Simulation summary

Crystal; Space group; Method; Modulus of rigidity (G) [GPa]; Young's modulus [GPa]
MgHg2S3; Imm2; r²SCAN+rVV10; 15; 42
YNi2Zn3; P6/mmm; DFT-PBEsol; 56; 146